B in place of Zn at the 180° domain wall on (21-30) in wurtzite ZnO, an IDB* with a kink every 2½ cells, whose step moves those kinks, charge +1, one defect per 89 Å² of wall
functional: r2SCAN+rVV10
shortest bond length of B at its most favourable position at the domain wall: 1.51 Å
QB(B), lowest-energy site at the wall: 2.42 e
minimum B bond length in the lower-energy domain: 1.52 Å
QTAIM (Bader) net charge of B in its favored domain: 2.41 e